Computed values

Crystal; System; Functional; Remark; net Cu growth per cycle at 400 °C [atoms/nm²]
plasma-free ALD of Cu metal on Cu(111) by successive pulses of [CuCl]3, O2 and NH3; doses: 10 Pa for 2 s then 100 Pa for 10 s then 100 Pa for 10 s, with 5 s purges; a mean-field microkinetic model on optB88-vdW//rev-vdW-DF2 (worse than guessing on published processes); "this model missed its lab check; growth may be false or begin too cold, as the functionals may put it too far downhill; saturation is unsure, as dense layers rebuild the surface; self-limited growth"; 2.6